DFT results

At the PET-OMat-S (machine-learned potential) level, CuGeLa (P6₃/mmc) shows a ΔEf of -0.67 eV atom⁻¹.
According to PET-MAD-S 1.6 (machine-learned potential), HfSn (R3̄m) has a ΔEf of -0.15 eV atom⁻¹.